According to r²SCAN+rVV10, a surface Mg atom (bonded to 5 O, and to F of the adsorbate; level with the adsorbate-free surface's top heavy atom; one of 2 alike) beside intact adsorbed BF3 on bare (100) face of MgO (coverage = 0.71/nm2) has a shortest Mg–O bond length of 2.01 angstrom, a maximum Mg–O bond length of 2.25 angstrom and a Mg–F bond length to the adsorbate of 2.06 angstrom.